When Lu3CuO6 (P-1) is calculated with MACE-MPA-0 (machine-learned potential), the shear modulus (Hill average) is 65.57 GPa, the Young's modulus (Hill average) is 172.5 GPa, the Poisson's ratio (Hill average) is 0.315, the longitudinal speed of sound in a polycrystal is 5.140 km/s, the transverse speed of sound in a polycrystal is 2.669 km/s and the elastic Debye temperature is 384.8 K. We ran rSCAN on open-framework Si (Si24) (-1.6% [010] uniaxial strain) and found that its theoretical band gap is 0.5 eV. In the lab, unstrained Si (Si24, orthorhombic, Cmcm) shows a band gap of 1.3 eV (direct, approximate value). We ran PBEsol on Cd2Pb2ZnSe5 (R3m, No. 160) and found that its volume is 30 Å³ per atom. We ran HSE06 on MgS (R3m, No. 160) and found that its theoretical smallest direct gap is 4.525 eV.